DFT results

r²SCAN+rVV10 gives Y6GeAs2Te3 (space group C2/m) a ρλ figure of merit along the worst transport axis of 33.6 ×10⁻¹⁶ Ω m².
r2SCAN predicts that YCo2Al10 (space group Cmcm) has a ρλ figure of merit along the worst transport axis of 35.9 ×10⁻¹⁶ Ω m².
r2SCAN predicts that Co5Pt (space group Cmmm) has a ρλ figure of merit along the worst transport axis of 8.60 ×10⁻¹⁶ Ω m² and a current spin polarisation P of 41 %.
r2SCAN gives TaNbRhPt (space group Pmmm) a ρλ figure of merit along the worst transport axis of 7.64 ×10⁻¹⁶ Ω m².
r2SCAN predicts that Y5IrAu4 (space group P4/mmm) has a ρλ figure of merit along the worst transport axis of 19.3 ×10⁻¹⁶ Ω m².
r²SCAN+rVV10 predicts that Tl3Pu2HfSe6 (space group C2/m) has a ρλ figure of merit along the worst transport axis of 486 ×10⁻¹⁶ Ω m² and a current spin polarisation P of 100 %.
r2SCAN gives Ca2AgAu7 (space group P-4m2) a ρλ figure of merit along the worst transport axis of 24.3 ×10⁻¹⁶ Ω m².
r2SCAN predicts that Ca2VPt3Si4 (space group P-4m2) has a ρλ figure of merit along the worst transport axis of 70.6 ×10⁻¹⁶ Ω m².
r2SCAN predicts that TbNi4B (space group P6/mmm) has a ρλ figure of merit along the worst transport axis of 26.6 ×10⁻¹⁶ Ω m².
r2SCAN gives Zr3Ti3SiAs2 (space group P-62m) a ρλ figure of merit along the worst transport axis of 44.5 ×10⁻¹⁶ Ω m².
r2SCAN predicts that Ti5Co4Zn (space group P4/mmm) has a ρλ figure of merit along the worst transport axis of 187 ×10⁻¹⁶ Ω m².
r2SCAN predicts that CaYAu3 (space group Cmcm) has a ρλ figure of merit along the worst transport axis of 20.1 ×10⁻¹⁶ Ω m².
r2SCAN gives Sr2PtGa3 (space group Pmm2) a ρλ figure of merit along the worst transport axis of 17.4 ×10⁻¹⁶ Ω m².
r2SCAN gives La2Pd4CuZn3 (space group P-4m2) a ρλ figure of merit along the worst transport axis of 19.0 ×10⁻¹⁶ Ω m².
r2SCAN predicts that LaNiAl11 (space group C2/m) has a ρλ figure of merit along the worst transport axis of 14.6 ×10⁻¹⁶ Ω m².
r2SCAN gives Sc4IrAu2Zn (space group R-3m) a ρλ figure of merit along the worst transport axis of 15.2 ×10⁻¹⁶ Ω m².
r2SCAN predicts that LaPd2Au2Zn (space group Cmmm) has a ρλ figure of merit along the worst transport axis of 25.7 ×10⁻¹⁶ Ω m².
r2SCAN predicts that Ca3Pd4Ge4 (space group Immm) has a ρλ figure of merit along the worst transport axis of 35.4 ×10⁻¹⁶ Ω m².
r2SCAN predicts that Th2AlSi2 (space group Immm) has a ρλ figure of merit along the worst transport axis of 19.3 ×10⁻¹⁶ Ω m².
r2SCAN predicts that ScNi9Sn2 (space group P4/mmm) has a ρλ figure of merit along the worst transport axis of 28.8 ×10⁻¹⁶ Ω m² and a current spin polarisation P of 25 %.
r2SCAN predicts that YCo12B6 (space group R-3m) has a ρλ figure of merit along the worst transport axis of 17.4 ×10⁻¹⁶ Ω m² and a current spin polarisation P of 55 %.
r²SCAN+rVV10 gives CrGeOS (space group Imm2) a ρλ figure of merit along the worst transport axis of 107 ×10⁻¹⁶ Ω m².
r2SCAN gives TiNbGe (space group I4/mmm) a ρλ figure of merit along the worst transport axis of 16.0 ×10⁻¹⁶ Ω m².
r2SCAN predicts that Sc8CS3 (space group R-3m) has a ρλ figure of merit along the worst transport axis of 43.2 ×10⁻¹⁶ Ω m².
r2SCAN predicts that Ta2CoB2 (space group Immm) has a ρλ figure of merit along the worst transport axis of 31.4 ×10⁻¹⁶ Ω m².
r2SCAN predicts that Ti2TaPd3 (space group Cmmm) has a ρλ figure of merit along the worst transport axis of 15.1 ×10⁻¹⁶ Ω m².
r2SCAN gives Nb2PdPt6 (space group C2/m) a ρλ figure of merit along the worst transport axis of 22.9 ×10⁻¹⁶ Ω m².
r2SCAN gives MgGa2Al (space group Pnma) a ρλ figure of merit along the worst transport axis of 28.8 ×10⁻¹⁶ Ω m².
r2SCAN gives Ca2Ag3Sn (space group Fmmm) a ρλ figure of merit along the worst transport axis of 30.6 ×10⁻¹⁶ Ω m².
r2SCAN gives TaRh6Zn5 (space group Cmmm) a ρλ figure of merit along the worst transport axis of 19.2 ×10⁻¹⁶ Ω m².
r2SCAN gives V3PtN (space group C2/m) a ρλ figure of merit along the worst transport axis of 23.7 ×10⁻¹⁶ Ω m².
r2SCAN predicts that RuRh3Ga4 (space group P4/mmm) has a ρλ figure of merit along the worst transport axis of 19.8 ×10⁻¹⁶ Ω m².